Computed values

Task: estimate the LAK on r2SCAN geometries result for an O atom (bonded to 3 In and 1 Zn at 2.12 to 2.48 Å) in amorphous mixed oxide of indium, gallium and zinc in the atomic proportions 5:1:3 (defect-free, melt-quenched sample 6) (remark: such values missed their lab check; a learned potential made the glass).
Answer: ¹⁷O quadrupolar coupling constant C_Q 2.74 MHz

Q: What does HSE06 on r2SCAN geometries give for an O atom (bonded to 3 Ga; 3.75 Å from the defect) at an O vacancy holding two H (charge +2; as one H on metal and a hydroxyl; the missing O was bonded to 3 Ga; nearest metals Ga at 1.7 Å, Ga at 2.1 Å, Ga at 2.9 Å, Ga at 3.3 Å and Ga at 3.4 Å) in amorphous Ga2O3 (remark: such values missed their lab check; a learned potential made the glass)?
A: The ¹⁷O quadrupolar coupling constant C_Q is 6.28 MHz.

Task: estimate the LAK on r2SCAN geometries result for an O atom (bonded to 4 Zn; 2.86 Å from the defect) at an O vacancy (charge 0; the missing O was bonded to 2 In and 2 Zn; nearest metals Zn at 1.7 Å, In at 1.9 Å, In at 2.3 Å, Zn at 2.3 Å and Zn at 2.9 Å) in amorphous oxide of In and Zn in the atomic ratio 1:5 (remark: such values missed their lab check; a learned potential made the glass; it may ionize in a larger cell; the sign means little, as η is near 1).
Answer: ¹⁷O quadrupolar coupling constant C_Q 1.98 MHz

Task: estimate the LAK on r2SCAN geometries result for an O atom (bonded to 3 Ga; 2.97 Å from the defect) at an O vacancy (charge +2; the missing O was bonded to 3 Ga; nearest metals Ga at 1.9 Å, Ga at 2.6 Å, Ga at 2.8 Å, Ga at 3.0 Å and Ga at 3.0 Å) in amorphous oxide of Ga and Zn in the atomic ratio 5:1 (remark: such values missed their lab check; a learned potential made the glass; includes a lasting rearrangement of the glass).
Answer: ¹⁷O quadrupolar coupling constant C_Q 4.71 MHz

Q: What does HSE06 on r2SCAN geometries give for an O atom (bonded to 2 In and 2 Zn; 2.80 Å from the defect) at an O vacancy holding one H (charge -1; as H on metal; the missing O was bonded to 2 In and 2 Zn; nearest metals Zn at 1.8 Å, In at 1.8 Å, Zn at 2.3 Å, In at 2.3 Å and Zn at 3.3 Å) in amorphous oxide of In and Zn in the atomic ratio 2:1 (remark: such values missed their lab check; a learned potential made the glass; the structure isn't a minimum in HSE06; it may ionize in a larger cell; metals trap two of the electrons, and in HSE06 such forms are almost never as stable as charge +1)?
A: The ¹⁷O quadrupolar coupling constant C_Q is -1.72 MHz.

Q: What does HSE06 on r2SCAN geometries give for an O atom (bonded to 1 In and 3 Zn; 3.00 Å from the defect) at an O vacancy holding two H (charge +2; as one H on metal and a hydroxyl; the missing O was bonded to 1 In and 3 Zn; nearest metals Zn at 1.9 Å, Zn at 2.0 Å, In at 2.2 Å, Zn at 2.2 Å and Zn at 2.8 Å) in amorphous oxide of In and Zn in the atomic ratio 1:2 (remark: such values missed their lab check; a learned potential made the glass)?
A: The ¹⁷O quadrupolar coupling constant C_Q is -4.00 MHz.

Q: What does HSE06 on r2SCAN geometries give for an O atom (bonded to 3 In and 1 Zn; to 2 In and 1 Zn without the defect; 2.72 Å from the defect) at an O vacancy holding two H (charge +2; as one H on metal and a hydroxyl; the missing O was bonded to 4 In; nearest metals In at 2.1 Å, In at 2.3 Å, In at 2.3 Å, In at 2.6 Å and Ga at 3.5 Å) in amorphous mixed oxide of indium, gallium and zinc in the atomic proportions 3:1:2 (remark: such values missed their lab check; a learned potential made the glass)?
A: The ¹⁷O quadrupolar coupling constant C_Q is -2.26 MHz.

Q: What does r2SCAN with semicore states give for an O atom (bonded to 2 Ga and 1 Zn at 1.86 to 1.97 Å) in amorphous oxide of Ga and Zn in the atomic ratio 2:1 (defect-free, melt-quenched sample 6) (remark: such values missed their lab check; a learned potential made the glass)?
A: The ¹⁷O quadrupolar coupling constant C_Q is 5.34 MHz.